Interstitial Ar in polar orthorhombic ZrO2 (growth conditions chosen to minimise the dopant's formation energy, Ar chemical potential 0 eV referenced to the element) was studied in r2SCAN with HSE06 band edges (remark: a lower state may be missing; not checked against measurements), where its formation energy (charge +1, Fermi level at VBM) equals 5.63 eV, its formation energy (charge 0, Fermi level at VBM) equals 6.87 eV, its formation energy (charge -1, Fermi level at VBM) equals 11.43 eV, its formation energy (charge -2, Fermi level at VBM) equals 16.21 eV and its defect formation energy at mid-gap equals 6.87 eV.
Sn incorporated on the Ta sublattice in LiNbO3-type LiTaO3 (under the most favourable growth conditions for the dopant, Δμ_Sn = -3.41 eV and Δμ_Ta = -8.51 eV relative to the elemental phases) was studied in r2SCAN with HSE06 band edges + a polaron self-interaction correction (remark: not checked against measurements), where its formation energy (charge 0, Fermi level at VBM) equals 1.86 eV.
Cu incorporated on the Hf sublattice in ordered Hf0.5Zr0.5O2 (space group P-1, triclinic) (atomically ordered alloy, growth limit most favourable to defect formation, copper and hafnium chemical potentials of -0.47 and -9.21 eV, respectively, measured from the elements) was studied in r2SCAN with HSE06 band edges (remark: not checked against measurements), where its formation energy (charge -3, Fermi level at VBM) equals 10.39 eV and its defect formation energy at mid-gap equals 1.03 eV.
Ge incorporated on the Si sublattice in 4H-SiC (site 2b, first shell 4 × C at 1.89 Å on average, in the dopant's best-case growth limit, with Ge at 0 eV and Si at -0.59 eV versus their elemental reference phases) was studied in r2SCAN with HSE06 band edges (remark: not checked against measurements), where its formation energy (charge 0, Fermi level at VBM) equals 0.80 eV and its defect formation energy at mid-gap equals 0.80 eV.
Within r2SCAN with HSE06 band edges, interstitial C in cubic CdS (space group F-43m, cubic) (growth conditions chosen to minimise the dopant's formation energy, C chemical potential 0 eV referenced to the element) (remark: a lower state may be missing; an unsure finite-size correction; not checked against measurements) is found to have a formation energy (charge +4, Fermi level at VBM) of 1.80 eV and a formation energy (charge +3, Fermi level at VBM) of 2.10 eV.
Interstitial Li in ordered Ge0.25Si0.75 (space group P-4m2, tetragonal) (chemically ordered alloy, growth conditions giving the lowest formation energy, Δμ(Li) = -0.6 eV with respect to elemental Li) was studied in r2SCAN with HSE06 band edges + a hydrogenic model with r2SCAN's band mass (remark: a lower state may be missing; not checked against measurements), where its formation energy (charge 0, Fermi level at VBM) equals 0.93 eV.
Er incorporated on the In sublattice in InP (under the most favourable growth conditions for the dopant, Δμ_Er = -2.98 eV and Δμ_In = 0 eV relative to the elemental phases) was studied in r2SCAN+rVV10 with HSE06 band edges (remark: the guest's 4f shell is frozen; not checked against measurements), where its formation energy (charge 0, Fermi level at VBM) equals 1.66 eV and its defect formation energy at mid-gap equals 1.66 eV.
Within r2SCAN with HSE06 band edges, Mo incorporated on the Al sublattice in ordered Ga0.125Al0.875N (space group Cm, monoclinic) (chemically ordered alloy, 4b position with a first shell of 4 N at a mean radius of 1.89 Å, growth most favourable to this defect, μ − μ_element = -0.16 eV for Mo and -2.23 eV for Al) (remark: not checked against measurements) is found to have a formation energy (charge +2, Fermi level at VBM) of -1.93 eV, a formation energy (charge +1, Fermi level at VBM) of -0.17 eV, a formation energy (charge 0, Fermi level at VBM) of 3.71 eV, a formation energy (charge -1, Fermi level at VBM) of 8.19 eV, a formation energy (charge -2, Fermi level at VBM) of 13.32 eV and a defect formation energy at mid-gap of 2.45 eV.
Within r2SCAN+rVV10 with HSE06 band edges + a hydrogenic model with r2SCAN's band mass, I incorporated on the Se sublattice in 3R-InSe (Wyckoff 3a site with 3 In neighbours, mean distance 2.65 Å, under the most favourable growth conditions, Δμ_I = -1.06 eV and Δμ_Se = -1.31 eV relative to the elemental phases) (remark: not checked against measurements) is found to have a formation energy (charge 0, Fermi level at VBM) of 1.21 eV.
Within r2SCAN with HSE06 band edges, Br incorporated on the O sublattice in rutile GeO2 (under the most favourable growth conditions for the dopant, Δμ_Br = -1.08 eV and Δμ_O = -2.73 eV relative to the elemental phases) (remark: not converged with the cell's size; not checked against measurements) is found to have a formation energy (charge +1, Fermi level at VBM) of 3.13 eV and a defect formation energy at mid-gap of 5.01 eV.
B on Se's site in zinc-blende ZnSe (space group F-43m) (in the growth that favours it most, with chemical potentials relative to the elements of 0 eV for B and -1.7 eV for Se) was studied in r2SCAN with HSE06 band edges (remark: not checked against measurements), where its formation energy (charge +1, Fermi level at VBM) equals 3.56 eV, its formation energy (charge 0, Fermi level at VBM) equals 4.19 eV, its formation energy (charge -1, Fermi level at VBM) equals 5.27 eV, its formation energy (charge -2, Fermi level at VBM) equals 7.10 eV and its defect formation energy at mid-gap equals 4.06 eV.
Within r2SCAN+rVV10 with HSE06 band edges, interstitial N in 3R-MoS2 (space group R3m, rhombohedral) (growth conditions chosen to minimise the dopant's formation energy, N chemical potential -1.03 eV referenced to the element) (remark: a lower state may be missing; not checked against measurements) is found to have a formation energy (charge +1, Fermi level at VBM) of 3.71 eV, a formation energy (charge 0, Fermi level at VBM) of 3.73 eV, a formation energy (charge -1, Fermi level at VBM) of 4.36 eV and a defect formation energy at mid-gap of 3.65 eV.
Substitutional Se in Te-I (under the most favourable growth conditions for the dopant, Δμ_Se = -0.06 eV and Δμ_Te = 0 eV relative to the elemental phases) was studied in r2SCAN+rVV10 with HSE06 band edges (remark: an unsure finite-size correction; not checked against measurements), where its formation energy (charge 0, Fermi level at VBM) equals 0.07 eV and its defect formation energy at mid-gap equals 0.07 eV.
Within hybrid DFT (HSE06), N on O's site in wurtzite BeO (space group P63mc) (with the pure elements as reservoirs) (remark: not checked against measurements) is found to have a formation energy (charge 0, Fermi level at VBM) of 6.37 eV and a formation energy (charge -1, Fermi level at VBM) of 9.05 eV.
Within r2SCAN with HSE06 band edges, La incorporated on the Ge sublattice in zinc-blende Ge0.5Si0.5 (under the most favourable growth conditions for the dopant, Δμ_La = -2.26 eV and Δμ_Ge = 0 eV relative to the elemental phases) (remark: not converged with the cell's size; the defect may not keep this charge in a larger cell; not checked against measurements) is found to have a formation energy (charge -2, Fermi level at VBM) of 6.79 eV.
Br incorporated on the O sublattice in rutile SnO2 (under the most favourable growth conditions for the dopant, Δμ_Br = -1.25 eV and Δμ_O = -2.81 eV relative to the elemental phases) was studied in r2SCAN with HSE06 band edges + a hydrogenic model with r2SCAN's band mass (remark: not converged with the cell's size; not checked against measurements), where its formation energy (charge 0, Fermi level at VBM) equals 4.07 eV.
Ta on Y's site in rhombohedral YOF (space group R-3m) (with the pure elements as reservoirs) was studied in hybrid DFT (HSE06) (remark: a hybrid suits this metal reservoir poorly; not checked against measurements), where its formation energy (charge -3, Fermi level at VBM) equals 24.35 eV.
P incorporated on the Mg sublattice in tetragonal MgF2 (under the most favourable growth conditions for the dopant, Δμ_P = 0 eV and Δμ_Mg = -4.81 eV relative to the elemental phases) was studied in r2SCAN with HSE06 band edges (remark: not checked against measurements), where its formation energy (charge +1, Fermi level at VBM) equals -1.64 eV, its formation energy (charge 0, Fermi level at VBM) equals 4.47 eV, its formation energy (charge -1, Fermi level at VBM) equals 11.91 eV, its formation energy (charge -2, Fermi level at VBM) equals 19.58 eV and its defect formation energy at mid-gap equals 3.10 eV.
Within r2SCAN with HSE06 band edges, Fe incorporated on the Mg sublattice in MgO (under the most favourable growth conditions for the dopant, Δμ_Fe = 0 eV and Δμ_Mg = -3.06 eV relative to the elemental phases) (remark: an unsure finite-size correction; not checked against measurements) is found to have a formation energy (charge +3, Fermi level at VBM) of -3.72 eV.
Within hybrid DFT (HSE06), interstitial Mo in C-type Y2O3 (chemical potentials referenced to the elemental phases) (remark: a lower state may be missing; a hybrid suits this metal reservoir poorly; not checked against measurements) is found to have a formation energy (charge +1, Fermi level at VBM) of 0.90 eV and a formation energy (charge 0, Fermi level at VBM) of 5.16 eV.
Sb incorporated on the Al sublattice in alpha-AlF3 (space group R-3c, rhombohedral) (under the most favourable growth conditions for the dopant, Δμ_Sb = 0 eV and Δμ_Al = -5.56 eV relative to the elemental phases) was studied in r2SCAN with HSE06 band edges (remark: an unsure finite-size correction; not checked against measurements), where its formation energy (charge +2, Fermi level at VBM) equals -5.80 eV, its formation energy (charge -3, Fermi level at VBM) equals 31.09 eV and its formation energy (charge -4, Fermi level at VBM) equals 41.92 eV.
Interstitial Co in AlAs (growth conditions chosen to minimise the dopant's formation energy, Co chemical potential -0.17 eV referenced to the element) was studied in r2SCAN with HSE06 band edges (remark: a lower state may be missing; an unsure finite-size correction; not checked against measurements), where its formation energy (charge +3, Fermi level at VBM) equals 1.61 eV.
Interstitial W in rutile TiO2 (chemical potentials referenced to the elemental phases) was studied in hybrid DFT (HSE06) (remark: a lower state may be missing; the guest may have taken a host atom's site; a hybrid suits this metal reservoir poorly; not checked against measurements), where its formation energy (charge +4, Fermi level at VBM) equals -9.44 eV.
Interstitial N in monoclinic HfO2 (growth conditions chosen to minimise the dopant's formation energy, N chemical potential -1.03 eV referenced to the element) was studied in r2SCAN with HSE06 band edges (remark: a lower state may be missing; not checked against measurements), where its formation energy (charge +3, Fermi level at VBM) equals 0.85 eV, its formation energy (charge +2, Fermi level at VBM) equals 1.66 eV, its formation energy (charge +1, Fermi level at VBM) equals 3.46 eV, its formation energy (charge 0, Fermi level at VBM) equals 5.80 eV, its formation energy (charge -1, Fermi level at VBM) equals 8.30 eV and its formation energy (charge -2, Fermi level at VBM) equals 12.55 eV.